DFT results

MACE-MPA-0 (machine-learned potential) predicts that Rh2O3(II)-type In₂O₃ has a heat of formation of -1.70 eV/atom. When In2O3 (Ia-3) is measured, the formation enthalpy is -930.9 kJ/mol, or -1.93 eV/atom (298 K).
EAM (force field) gives MoSi2-type Au2Al (I4/mmm) (at 16 GPa) a V/N of 15.4 Å3/atom.